Within r2SCAN on r2SCAN+rVV10 geometries, reacted H2O2 (split into HO2 (on Ga) and H (on N)) on clean GaN(10-10) (at a coverage of 1.01/nm²) (remark: other products may be lower) is found to have a shift of the vacuum level by the adsorbate (relative to the adsorbate-free surface) of 0.13 eV.
Within DFT-r2SCAN, an extra Br atom in amorphous Ti42Si8N50 (in one cell, at the highest saddle of the easiest endless path, with nearby atoms Ti 2.33, Si 2.39, Ti 2.49, Ti 2.55, N 2.60, N 2.65, N 2.66 Å away, without zero-point energy) (remark: not checked against measurements; an unconverged hop may be higher; for H in metallic glasses such barriers are mostly above the measured ones; a learned potential made the glass) is found to have an activation energy of permeation (per atom, from Br2 gas) of 3.85 eV.
non-polar orthorhombic (Pbcn) HfO2 with Ti on 6.25% of the cation sites (clamped to the polar phase's (001) plane at +2% biaxial strain, in its own lowest orientation, one quasi-random Hf30Ti2O64 cell) was studied in r2SCAN+rVV10 (remark: not checked against measurements), where its energy relative to the polar Pca21 film equals 112.6 meV per formula unit.
Substitutional beryllium on the indium site (BeIn) in bixbyite In<sub>2</sub>O<sub>3</sub> (Ia-3, no. 206) (charge +1, spin 1, on the In site with 6 O at a mean 2.19 Å, about C1 symmetry, nucleus: O with 4 In at 2.16 to 2.29 Å, 2.62 Å from the atom with the most spin) was studied in DD-PBE0 on HSE06 geometries (remark: a lower, rearranged state exists), where its isotropic ¹⁷O hyperfine coupling a equals -7.75 MHz, its axial ¹⁷O hyperfine coupling b (A∥ = a + 2b) equals -8.86 MHz, its quadrupole coupling eQVzz/h of ¹⁷O equals -1.29 MHz and its net spin on the atom (in its Voronoi cell) equals 0.100 electrons.